With PBEsol, we obtain for CaB2S4 (I4/m) an average electron effective mass of 0.50 m_0. Calculations on KH2PO3S (Cm) (+3% biaxial strain in the (001) plane) with vdW-DF yield an average electron effective mass of 0.46 m_0. With r²SCAN+rVV10, we obtain for TiPt2Se6 (C2/m) (remark: doubtful) an average electron effective mass of 0.43 m_0. Calculations on C2H6Zn (P21/c) (at 3 GPa) with r²SCAN+D4 yield an average electron effective mass of 0.89 m_0. Calculations on Bi6O8Te (R-3) with PBEsol yield an average electron effective mass of 0.48 m_0. With optB88-vdW, we obtain for ordered TlGaSe0.5Te1.5 (Fmm2) an average electron effective mass of 0.37 m_0. With rVV10, we obtain for C10H14O4Pt (P-1) (-2.4% biaxial strain in the (001) plane, other dimensions held) an average electron effective mass of 2.63 m_0. Calculations on C6F6 (P21/c) with r²SCAN+D3(BJ) yield an average electron effective mass of 0.68 m_0. With r²SCAN+D3(BJ), we obtain for C2H2N2S (Pnma) an average electron effective mass of 1.79 m_0. Calculations on C4HN5 (P21/c) (+1.6% biaxial strain in the (010) plane) with rVV10 yield an average electron effective mass of 2.65 m_0. With PBEsol, we obtain for NaAu3ZrTe4 (Imm2) an average electron effective mass of 0.10 m_0. Calculations on Na2BiFeO4 (P2/m) (on the lattice of Na2TlFeO4) with r²SCAN (remark: doubtful) yield an average electron effective mass of 2.78 m_0. With PBEsol+D3(BJ), we obtain for ordered Cd0.125Hg0.375Mg0.5S0.25Se0.75 (Cm) (+2% uniaxial strain along [010]) an average electron effective mass of 0.08 m_0. With HISS, we obtain for C18H14O2S2 (P-1) (at 4 GPa) an average electron effective mass of 0.85 m_0. With SCAN, we obtain for LiLuNiSi (F-43m) an average electron effective mass of 0.63 m_0. With PBEsol, we obtain for ordered In0.8Al0.2P0.6Sb0.4 (I-4m2) (remark: doubtful: the gap is so narrow that the bands may be inverted) an average electron effective mass of 0.03 m_0. With LDA, we obtain for CsCl-type SrTe (Pm-3m) (at 3 GPa) (remark: doubtful: the gap is so narrow that the bands may be inverted) an average electron effective mass of 0.35 m_0. Calculations on ordered Cs0.5Rb1.5Cd2OS2 (P1) with r²SCAN yield an average electron effective mass of 0.28 m_0. With HSE06, we obtain for Rb2KI3Br6 (C2/m) an average electron effective mass of 0.77 m_0. With rVV10, we obtain for C6Br6 (P21/c) an average electron effective mass of 0.60 m_0. With PBEsol, we obtain for CsCl3 (R-3m) an average electron effective mass of 1.85 m_0. With r²SCAN, we obtain for Ca3Mg6Sb2NAs3 (P31m) (remark: doubtful) an average electron effective mass of 0.21 m_0. Calculations on AlB4P3As2 (R3m) with SCAN+rVV10 yield an average electron effective mass of 0.32 m_0. With HSE06, we obtain for Li2GeF6 (P321) an average electron effective mass of 0.78 m_0. With PBEsol, we obtain for Yb4Bi2O (I4/mmm) an average electron effective mass of 0.11 m_0. With HSE06+D3, we obtain for C3H12AlN (R3m) (at 1 GPa) (remark: doubtful: two programs disagree under rVV10) an average electron effective mass of 1.66 m_0. With PBEsol, we obtain for CaTaNO2 (P4mm) an average electron effective mass of 0.53 m_0. Calculations on ordered YAgSe0.75S0.25Te (Pm) (+5.4% shear strain between [001] and [010]) with PBEsol yield an average electron effective mass of 0.57 m_0. Calculations on HgB2C8N8 (P-3m1) (at 0.5 GPa) with HLE16 yield an average electron effective mass of 1.56 m_0. Calculations on pyrochlore Bi2Sn2O7 (Fd-3m) (-1% biaxial strain in the (110) plane) with HLE16 (remark: doubtful) yield an average electron effective mass of 2.11 m_0. With vdW-DF-cx, we obtain for SbAs5S3Se6 (Cm) (+3% uniaxial strain along [100]) an average electron effective mass of 0.17 m_0. With LDA, we obtain for MgTe2O5 (C2/c) an average electron effective mass of 0.57 m_0.